A (100)-oriented surface of tetragonal MgAs<sub>2</sub> (I4<sub>1</sub>22, no. 98) was studied in r2SCAN, where its γ<sub>surf</sub> equals 0.69 J/m².
Within r2SCAN, a (10-11)-oriented surface of trigonal Al<sub>8</sub>P<sub>6</sub>Te<sub>3</sub> (P3m1, no. 156) is found to have a γ<sub>surf</sub> of 0.74 J/m².